Calculated properties

At the DFT (r2SCAN) level, CaCu3Ti4O12 (space group Im-3) shows a formation energy per atom of -2.58 eV per atom.
At the PBE0 level, AgAlSiO₄ (space group R3c) shows a formation energy per atom of -2.42 eV per atom.
According to DFT (r2SCAN), Ti₃S (space group Cmcm) has a formation energy per atom of -0.92 eV per atom.
At the r2SCAN+rVV10 level, LiMoS2 (space group P-1) shows a formation energy per atom of -1.15 eV per atom.
At the DFT (r2SCAN) level, NaSrVO₄ (space group Cmcm) shows a formation energy per atom of -2.81 eV per atom.
According to hybrid DFT (HSE06), Sr2Pb2CuFeO6 (space group Pnc2) has a formation energy per atom of -1.75 eV per atom.
According to r2SCAN+U, MgNi₄O₈ (space group R-3m) has a formation energy per atom of -1.19 eV per atom.
At the DFT (r2SCAN) level, Ba₂NiZn (space group R3m) shows a formation energy per atom of -0.10 eV per atom.
At the r2SCAN+rVV10 level, BaAl₂Te₄ (space group P4/nbm) shows a formation energy per atom of -1.06 eV per atom.
At the r2SCAN+rVV10 level, C₄H₂O₃Cl₂ (space group P-1) shows a formation energy per atom of -0.56 eV per atom.
According to DFT (r2SCAN), Ti₃Bi (space group Cmcm) (without spin polarization) has a formation energy per atom of -0.14 eV per atom.
At the DFT (r2SCAN) level, TbTi₂N (space group Cmmm) shows a formation energy per atom of -0.93 eV per atom.